Simulation summary

compound  symmetry  system  functional  remark  result
ZnInAsSe  R3m, rhombohedral  -1% biaxial strain in the (0001) plane  PBEsol  -  strain-induced change in total energy 2.232 meV per atom; mean biaxial stress (tension positive) -1.200 GPa
HgGa₄P₄Se  R3m, rhombohedral  +0.75% biaxial strain in the (0001) plane  r2SCAN  -  strain-induced change in total energy 1.288 meV per atom; mean biaxial stress (tension positive) 1.245 GPa
B3 aluminium arsenide  -  -0.75% biaxial strain in the (110) plane  PBEsol  -  strain-induced change in total energy 1.203 meV per atom; mean biaxial stress (tension positive) -1.114 GPa
Ir₂SnPb₃  Pn3̄m, cubic  +4.5% shear strain between [001] and [110]  PET-OMAD-S+D3(BJ) (machine-learned potential)  -  strain-induced change in total energy 2.699 meV per atom; τ 0.856 GPa
Ga₂Al₂As₃Sb  Cmm2, orthorhombic  +1% uniaxial strain along [010]  PBEsol  -  strain-induced change in total energy 0.728 meV per atom; applied uniaxial stress (σ > 0 for tension) 0.959 GPa
AlB₇N₈  P3m1, trigonal  -1% biaxial strain in the (0001) plane  PBEsol  -  strain-induced change in total energy 3.798 meV per atom; mean biaxial stress (tension positive) -9.594 GPa
Sc2AlN3  Immm  +2.4% uniaxial strain along [010]  SevenNet-l3i5 (machine-learned potential)  -  strain-induced change in total energy 4.559 meV per atom; applied uniaxial stress (σ > 0 for tension) 5.597 GPa
CuCd₂GaSe₄  I4̄, tetragonal  -2.4% biaxial strain in the (110) plane  r2SCAN  -  strain-induced change in total energy 8.645 meV per atom; mean biaxial stress (tension positive) -2.307 GPa
Cd₂SSe  P4̄m2, tetragonal  +4.5% biaxial strain in the (110) plane, other dimensions held  r2SCAN  -  strain-induced change in total energy 34.74 meV per atom; mean biaxial stress (tension positive) 4.396 GPa
cubic dimagnesium silicide  -  -1% biaxial strain in the (001) plane  r2SCAN  -  strain-induced change in total energy 1.944 meV per atom; mean biaxial stress (tension positive) -1.497 GPa
Hf3TiO8  C2/m  -0.8% biaxial strain in the (001) plane  vdW-DF  -  strain-induced change in total energy 1.385 meV per atom; mean biaxial stress (tension positive) -2.336 GPa
PdPt₂Sb₂  R3̄m, rhombohedral  +1% uniaxial strain along [1-100]  PET-OMat-S (machine-learned potential)  -  strain-induced change in total energy 0.289 meV per atom; applied uniaxial stress (σ > 0 for tension) 0.445 GPa
K2Li3I5  C2/m  +1.8% shear strain between [001] and [010]  r2SCAN+D3(BJ)  -  strain-induced change in total energy 0.289 meV per atom; τ 0.153 GPa
Zn₂CdHgS₃Se  Pm, monoclinic  -1.2% biaxial strain in the (001) plane  Stillinger-Weber (force field)  -  strain-induced change in total energy 2.473 meV per atom; mean biaxial stress (tension positive) -1.426 GPa
KBrCl₂  R3̄m, rhombohedral  +4.5% shear strain between [1-100] and [0001]  PET-MAD-S 1.6 (machine-learned potential)  -  strain-induced change in total energy 0.049 meV per atom; τ -0.044 GPa
Al₃Ga₂Sb₂As₃  Cm, monoclinic  +1% biaxial strain in the (001) plane, other dimensions held  PBEsol  -  strain-induced change in total energy 2.287 meV per atom; mean biaxial stress (tension positive) 1.432 GPa
GaAlN2  P4/nmm  -0.8% biaxial strain in the (001) plane  revTPSS  -  strain-induced change in total energy 1.881 meV per atom; mean biaxial stress (tension positive) -3.571 GPa
LaYTa₂O₈  P2, monoclinic  +1.2% biaxial strain in the (001) plane  r2SCAN  -  strain-induced change in total energy 2.695 meV per atom; mean biaxial stress (tension positive) 2.696 GPa
marcasite-type RuAs2  Pnnm  +3% uniaxial strain along [001], other dimensions held  r2SCAN  -  strain-induced change in total energy 11.38 meV per atom; applied uniaxial stress (σ > 0 for tension) 7.097 GPa
AuIrS2  R-3m  +2% uniaxial strain along [0001]  PBEsol  -  strain-induced change in total energy 5.643 meV per atom; applied uniaxial stress (σ > 0 for tension) 4.810 GPa
CaBi  P6₃/mmc, hexagonal  -1.6% biaxial strain in the (0001) plane  PET-OMat-S (machine-learned potential)  -  strain-induced change in total energy 5.636 meV per atom; mean biaxial stress (tension positive) -1.690 GPa
Zn4Se3Te  Pmm2  +5.4% shear strain between [100] and [001]  r2SCAN+rVV10  -  strain-induced change in total energy 3.304 meV per atom; τ 0.827 GPa
In₃Ga₂P₄Sb  R3m, rhombohedral  -0.8% biaxial strain in the (0001) plane  r2SCAN  -  strain-induced change in total energy 1.402 meV per atom; mean biaxial stress (tension positive) -1.127 GPa
CsKBe₂Br₆  Cm, monoclinic  +1.5% biaxial strain in the (100) plane, other dimensions held  PBEsol+D3(BJ)  -  strain-induced change in total energy 1.962 meV per atom; mean biaxial stress (tension positive) 0.727 GPa
Hg₂ZnSeTe₂  Imm2, orthorhombic  -3.6% uniaxial strain along [100], other dimensions held  PBEsol  -  strain-induced change in total energy 9.430 meV per atom; applied uniaxial stress (σ > 0 for tension) -2.837 GPa
InGaAl₂N₄  R3̄m, rhombohedral  -3% uniaxial strain along [0001]  r2SCAN  -  strain-induced change in total energy 15.27 meV per atom; applied uniaxial stress (σ > 0 for tension) -16.55 GPa
CdZn₄Se₅  R3m, rhombohedral  -2.25% biaxial strain in the (0001) plane, other dimensions held  PET-MAD-S 1.6 (machine-learned potential)  -  strain-induced change in total energy 10.44 meV per atom; mean biaxial stress (tension positive) -3.292 GPa
Ge3Si5  R3m  +1.6% uniaxial strain along [0001], other dimensions held  GFN1-xTB (tight binding)  -  strain-induced change in total energy 2.620 meV per atom; applied uniaxial stress (σ > 0 for tension) 2.270 GPa
ScGaAl₂N₄  Pmm2, orthorhombic  -1% biaxial strain in the (001) plane  r2SCAN  -  strain-induced change in total energy 1.645 meV per atom; mean biaxial stress (tension positive) -2.308 GPa
Ge₂Sn₂S₃Se  R3m, rhombohedral  +2.25% shear strain between [1-100] and [0001]  HSE06  doubtful: it relaxed to a cell whose proportions differ from the given one's by over 8%  strain-induced change in total energy 0.977 meV per atom; τ 0.589 GPa
hexagonal zinc telluride  P6₃mc, hexagonal  +1.12% shear strain between [0001] and [1-100]  PBEsol+D3  -  strain-induced change in total energy 0.194 meV per atom; τ 0.201 GPa
Pb₃Sn₃S₂Se₄  P3̄m1, trigonal  +2.25% uniaxial strain along [1-100]  PBEsol  -  strain-induced change in total energy 2.430 meV per atom; applied uniaxial stress (σ > 0 for tension) 1.330 GPa